We ran rev-vdW-DF2 on CCHC(C)O(ads) on Mo(321) and found that its shortest bond from adsorbate C to surface Mo is 2.04 Å, its shortest bond from adsorbate O to surface Mo is 2.14 Å, its longest C-C bond length within the adsorbate is 1.48 Å, its C-H bond length within the adsorbate is 1.10 Å and its C-O bond length within the adsorbate is 1.39 Å.